DFT results

Within HSE06, a Bi_Ge-V_Ge pair in Ge (net spin 2 μB at charge -1 and 1 μB at charge -2) (remark: the spin is unsure; depends on the cell's size; such values missed their lab check) is found to have a relaxation energy in charge state -1, from the equilibrium geometry of charge state -2 of 0.05 eV, a Huang–Rhys factor in charge state -1, starting from the geometry of charge state -2 of 3.8, an effective phonon energy ħΩ in charge state -1, along the -1/-2 configuration coordinate of 12 meV, a relaxation energy in charge state -2, from the equilibrium geometry of charge state -1 of 0.06 eV, a Huang–Rhys factor in charge state -2, starting from the geometry of charge state -1 of 4.4 and an effective phonon energy ħΩ in charge state -2, along the -1/-2 configuration coordinate of 13 meV.
the hydrolysis of the Ge-Ge bond in Ge(GeH3)2F-GeH3 (a cluster model of germanium) in aqueous solution (3 further explicit waters, in pure water, direct path with no adduct) was studied in ωB97M-V/C-PCM//B3LYP-D4 (remark: this method missed its lab check; the change with temperature is unreliable; a lower path may exist; ωB97M-V's barriers for Ge and SiGe are far above those from measured etch rates), where its log10 k (Eyring, per bond, k in s⁻¹, 80 °C, pure water) equals -12.4 and its log10 k (Eyring, per bond, k in s⁻¹, 160 °C, pure water) equals -9.2.
Within RPBE//rev-vdW-DF2, the dissociation of adsorbed CH3CH2OH into adsorbed CH3CH2O and H on F-precovered Ir(111) (11.6 F atoms per nm²) (1.03 nm² cell) is found to have a forward activation barrier from the adsorbed reactant of 1.44 eV, an E_TS − E(separately adsorbed products) of 0.82 eV and a ΔE_a,app (covered − clean), with gas-phase reference states of -0.17 eV.
PdSi in Pnma (0.2 at.% excess Pd) was studied in RPBE + transition-state theory with r2SCAN vibrations (remark: the same calculation in r2SCAN missed its lab check on diffusion in compounds; a lower path may exist), where its local Arrhenius slope −k_B ∂ln D/∂(1/T) at 300 °C for net-transport, non-tracer D of whole formula units along b equals 0.79 eV, its common logarithm of the b-axis net-transport diffusivity (not the tracer value) of whole formula units in cm²/s at 100 °C equals -17.3, its common logarithm of the b-axis net-transport diffusivity (not the tracer value) of whole formula units in cm²/s at 300 °C equals -13.5 and its common logarithm of the b-axis net-transport diffusivity (not the tracer value) of whole formula units in cm²/s at 400 °C equals -12.5.
the gas-phase dissociative electron attachment e⁻ + tBuCHO → tBu + HCO⁻ (parent molecule: 2,2-dimethylpropanal) was studied in B2GP-PLYP-D3(BJ)//ωB97X-D3(BJ) (remark: not checked against measurements), where its thermochemical reaction threshold ΔE(0 K) equals 3.11 eV.
aqueous hydrolysis of the silicon–nitrogen bond by H2O in silicon nitride modeled as the Si(NHSiH3)2(NH2)-NHSiH3 cluster (3 further explicit waters, in pure water, associative path) was studied in PBE0-D3(BJ)/SMD//B3LYP-D4 (remark: this method missed its lab check), where its free energy of the pre-reaction complex with respect to the isolated reactants at 25 °C equals 5.3 kJ mol⁻¹, its ΔG‡(TS1) vs. separated reactants (Si–O formation, 25 °C) equals 80.5 kJ mol⁻¹, its ΔG of the first intermediate (adduct) vs. separated reactants at 25 °C equals 3.9 kJ mol⁻¹, its relative Gibbs energy of TS2 (2 H transfers, 25 °C, separated reactants = 0) equals 44.8 kJ mol⁻¹, its Gibbs free energy of the second intermediate (adduct) relative to the separated reactants at 25 °C equals 24.2 kJ mol⁻¹ and its free energy of the product complex with respect to the isolated reactants at 25 °C equals -25.1 kJ mol⁻¹.
Within r2SCAN on HSE06 geometries, a N_O-N_O pair in bixbyite In2O3 (charge +3, spin 1/2, about C1 symmetry, nucleus: O with 4 In at 2.12 to 2.23 Å, 2.82 Å from the atom with the most spin) (remark: in a test radical the isotropic part was over 25% off the all-electron value) is found to have an isotropic ¹⁷O hyperfine constant A_iso of -2.06 MHz and a uniaxial hyperfine constant b of the oxygen-17 nucleus (A∥ = a + 2b) of -4.17 MHz.
A surface W atom (bonded to 10 W, and to O of the adsorbate; 0.1 Å above the adsorbate-free surface's top heavy atom; one of 6 alike) beside intact adsorbed RuO4 on adsorbate-free W(110) (coverage 0.88 per nm²) was studied in PBEsol ΔSCF on r2SCAN+rVV10 geometries (remark: its lab check passed, but had no case like this; partly dissociated, with a bond stretched by over 18%; at best metastable, as a reacted form is lower), where its W 4f7/2 core-level binding energy relative to E_F (calibrated against one experimental peak) equals 31.40 eV and its W 4f7/2 chemical shift referenced to the substrate's own W 4f7/2 line equals 0.01 eV.
the aqueous cleavage of the Si-N bond of Si(OSiH3)3-NHSiH3 (a cluster model of silicon oxynitride) by F⁻ (3 further explicit waters, etchant at 1 mol/L, associative path) was studied in PBE0-D3(BJ)/SMD//B3LYP-D4 (remark: this method missed its lab check), where its G_rel of the 3rd intermediate (adduct, T = 25 °C, zero at isolated reactants) equals 38.5 kJ mol⁻¹, its G(TS4) − G(separated reactants) for Si-N cleavage at 25 °C equals 48.3 kJ mol⁻¹ and its free energy of the product complex with respect to the isolated reactants at 25 °C equals 13.6 kJ mol⁻¹.
the reaction Co(iPr-amd)2* → Co(CH3CH(CH2)NC(CH3)NCH(CH3)CH3)(iPr-amd)* + H* on Co/Si-terminated CoSi(100) (iPr-amd: N,N'-diisopropylacetamidinate) was studied in optB88-vdW//rev-vdW-DF2 (remark: the same calculation in rev-vdW-DF2 missed its lab check; the barrier may be too low, as DFT didn't follow the whole path), where its E_TS − E(gas-phase reactant) equals -3.81 eV.
3.12 cat.% Gd + 3.12 cat.% Ga co-doped tetragonal Hf0.5Zr0.5O2 (P42/nmc) with compensating O vacancies on 1.56% of O sites (stress-free, one quasi-random Hf15Zr15GdGaO63 cell) was studied in LDA (remark: the same calculation in r2SCAN+rVV10 missed its lab check), where its mean static relative permittivity at constant strain equals 41.5, its minimum principal static dielectric constant (clamped, constant strain) equals 20.4, its intermediate principal static dielectric constant (strain-clamped) equals 50.3 and its largest principal static dielectric constant at fixed strain equals 53.7.
The reaction Ru(tmm)(CO)3 → Ru(tmm)(CO)2* + CO (Ru(tmm)(CO)3 = tricarbonyl(trimethylenemethane)ruthenium) on amorphous TiO2 with 4.1 OH per nm² (1.46 nm² cell) was studied in r2SCAN+rVV10 (remark: one patch of a glass that a learned potential made), where its d_TS(Ru–O) of the bond formed in the reaction equals 2.79 angstrom, its d_TS(Ru–C) of the bond cleaved in the reaction equals 2.77 angstrom and its lower limit on the imaginary-mode wavenumber at the TS equals 133 cm⁻¹.
the second transition state in the aqueous cleavage of the Si-N bond of Si(OH)3-NHSiH3 (a cluster model of silicon nitride) by HF with H3PO4 (3 further explicit waters, etchant at 1 mol/L, its parts already together, associative path; at this point: Si-N breaks) was studied in ωB97M-V/SMD//B3LYP-D4, where its Si(central)–N(leaving) Wiberg index equals 0.17, its IAO net charge q(Si) of the central atom equals 1.96 e and its IAO-derived partial atomic charge on the N being displaced equals -1.00 e.
In(NH2)2⁺ formation from gas-phase InH(NH2)2 (e⁻ + InH(NH2)2 → In(NH2)2⁺ + H + 2e⁻) was studied in r2SCAN-D4//ωB97X-D3(BJ) (remark: not checked against measurements), where its thermochemical reaction threshold ΔE(0 K) equals 9.64 eV.
The recoil ejection of SiF from the surface of Si(100)-(2×1), with one H on each dimer atom, then modified (H replaced by F: 5.1 per nm²) (kick along the outward normal to the group SiF as a whole, which has 3 Si-Si bonds to the surface and whose Si lies 1.52 Å below the highest atom, 1.18 nm² cell at 0 K) was studied in r2SCAN molecular dynamics (remark: this method missed its lab check on differences between elements' cohesive energies; the threshold for a recoil of one of its atoms alone could be quite different), where its threshold recoil energy equals 8.27 eV and its threshold recoil energy divided by the unrelaxed removal energy equals 1.31.
an O vacancy near the interface of amorphous Al2O3 on amorphous InGaZnO4 (0.7 Å into the amorphous InGaZnO4 from interface 2, at a site bonded to 1 Al + 1 Ga + 1 In) was studied in HISS (remark: one site in one model; one charge is only metastable; the glass itself may hold the carrier; not converged with the cell's size; a lower structure may be missing; the same calculation in HSE06 missed its lab check), where its E(+2/0) − E_V, with E_V of amorphous InGaZnO4 equals 3.62 eV.